First-principles data

According to HSE06-D3(BJ)//r2SCAN+rVV10, the reaction Ga-O-H* + LaCp3 → Ga-O-La(C5H5)2* + CpH (next cycle's ligand exchange; following O-H* + GaMe3 → O-GaMe2* + CH4 and then O-GaMe2* + H2O → O-GaMe(OH)* + CH4 and then O-GaMe(OH)* + H2O → O-Ga(OH)2* + CH4; the grafted Ga is bonded to one O and one OH of the surface) on α-cristobalite SiO<sub>2</sub>(101) at a hydroxyl coverage of 4.9 nm⁻² (one OH per silanol Si) (1.63 nm² cell) (remark: the reference surface relaxed to a lower form; the starting fragment isn't quite the equation's) has a post-reaction slab LUMO (vs. vacuum, any volatile product removed) of -1.66 eV.
At the HSE06-D3(BJ)//r2SCAN+rVV10 level, the etch step (*Ge)2Ge(OH)2 + H2O(g) + H2O(g) → (*Ge)Ge(OH)3 + *GeH + H2O(g) (H2O breaking the Ge-Ge back bond, with a second H2O as the proton's relay; once the site has reacted with 1 H2O) on H-Ge(111) surface with each top Ge atom singly terminated (1.25 nm² cell) (remark: its k-points omit Γ, so the gap may be too wide) shows an E<sub>LUMO</sub> of the reacted slab (E<sub>vac</sub> = 0, any gas product removed) of -3.12 eV.
According to r2SCAN+rVV10, the reaction Si-H* + Al2Me6 → Si-Al2Me5* + CH4 (ligand exchange on a hydrogen-ended surface) on (2×1) dimer reconstruction of silicon (100) bearing one chemisorbed hydrogen atom on each dimer atom (1.18 nm² cell) (remark: its k-points omit Γ, so the gap may be too wide) has a post-reaction slab LUMO (vs. vacuum, any volatile product removed) of -3.21 eV.